Crystal	System	Theory	Remark	avg. bond length (stretching bonds) [angstrom]
(101) surface of α-cristobalite SiO2 with 4.9 Q³ silanols/nm²	band of the antisymmetric C-H stretch of CH3 bonded to N (the higher in wavenumber of 2 such; 5 modes per cell) at the reacting site after the step Mg-O-H* + Hf(NMe2)4 → Mg-O-Hf(NMe2)3* + HNMe2 (earlier: MgCp2 binds at O-H and loses Cp as CpH, then H2O replaces the grafted group's Cp with OH, releasing CpH), simulation cell of 1.6 nm²	rev-vdW-DF2	the product may have lower forms	1.103